First-principles data

N substituting for O (site 2 of 2) in GaAlO3 in R3 (1 in 24) was studied in MACE-MPA-0 (machine-learned potential), where its substitution energy equals 4.69 eV.
the AlCu<sub>3</sub>In<sub>2</sub>O<sub>6</sub>(100) surface in C2/m, #12 (14.1 Å slab) was studied in PBE+U+D3(BJ), where its ionization energy equals 5.71 eV.
Within DFT-PBE, AsGa<sub>2</sub>In<sub>2</sub>N<sub>3</sub> in Cm, #8 (remark: doubtful: it includes the strain energy of another functional's geometry) is found to have an energy of mixing from In4N3As and Ga4N3As in the Cm structure of 83.73 meV/atom.
P substituting for Se (site 1 of 2) in InGa3Se2S2 in P3m1 (1 in 8) was studied in SevenNet-l3i5+D3(BJ) (machine-learned potential), where its substitution energy equals 1.31 eV.
Within DFT-r2SCAN, a neutral Cu interstitial defect in tin ditelluride (SnTe<sub>2</sub>) in I4<sub>1</sub>/amd, #141 (24-atom host supercell) is found to have a largest shift of a host atom of 0.086 Å.
Within DFT-r2SCAN, Al<sub>2</sub>InSb<sub>3</sub> in I-4m2, #119 is found to have a lattice constant a of 4.463 Å and a lattice constant c of 18.86 Å.
the α-molybdenum diboride(11-20) surface in P6/mmm, #191 (10.6 Å slab) was studied in DFT (LDA), where its density of states within about 0.2 eV of the Fermi level equals 0.513 states/eV per atom.
In experiments on bulk AlP (zincblende, F-43m), the band gap is 2.4 eV (indirect). the wurtzite aluminum phosphide(10-10) surface in P6<sub>3</sub>mc, #186 (16.7 Å slab) was studied in DFT-HSE06, where its theoretical band gap equals 2.57 eV.
Within MACE-MPA-0+D3(BJ) (machine-learned potential), Be2MgZn2O5 in Cm is found to have a bulk modulus of 144 GPa.
Within HSE06@PBE, a 2D form of B<sub>4</sub>N<sub>3</sub>P in R-3m, #166 (3L) (remark: doubtful) is found to have an ionization energy of 6.52 eV.
ordered Ge<sub>0.75</sub>Si<sub>0.25</sub> in P3m1, #156 was studied in MACE-MPA-0 (machine-learned potential), where its formation energy equals 0.01 eV/atom.
A neutral Zn antisite on the Te site in ordered Cd<sub>0.5</sub>Zn<sub>0.5</sub>Se<sub>0.5</sub>Te<sub>0.5</sub> in R3m, #160 (28-atom host supercell) was studied in DFT-PBE (remark: doubtful: the moment doesn't fit the electron count, so bands are partly filled on this k-mesh), where its net spin moment of the cell equals 0.978 μB and its largest spin moment on one atom equals 0.080 μB.
Within DFT-PBEsol, a neutral Si vacancy (site 1 of 5) in SnSi5C6 in Cm (36-atom cell, from the pure elements) is found to have a formation energy of 7.00 eV.
A neutral Sb monovacancy in BiGeSbSe<sub>4</sub> in R3m, #160 (28-site supercell, all Δμ = 0 relative to the elemental phases) was studied in DFT (LDA) (remark: doubtful: it includes the strain energy of another functional's geometry), where its formation energy equals 1.89 eV.
Experiment gives ZrN (Fm-3m) a work function of 3.9 eV. Within DFT-PBEsol, the (10-10) surface of ZrN in P63/mmc (8.2 Å film) is found to have a work function of 3.44 eV.
Within DFT-PBEsol, a Cd-for-Al substitution in ordered Mg<sub>0.5</sub>Zn<sub>0.5</sub>Al<sub>2</sub>O<sub>4</sub> in I-4m2, #119 (sublattice concentration 1/8) is found to have a lattice constant a of 5.803 Å, a lattice constant c of 8.234 Å, a mean distance from the doped site to its 6 nearest neighbours of 2.181 Å and a change in volume per atom of 4.269 %.